Computed values

## Mg2Zn3S5 [Imm2]
PBEsol results
formation enthalpy: -1.0 eV per atom

## C20H10N4O2 [P-1], at a pressure of 4 GPa
SG4 results
directionally averaged hole effective mass (harmonic mean): 2.356 m₀

## CrPd5Te [P4/mmm], at a pressure of 4 GPa
HSE06 results
highest spin moment of any atom: 3.801 Bohr magnetons

## GaB2NP2 [P3m1]
HSE06 results
formation enthalpy: -0.5 eV per atom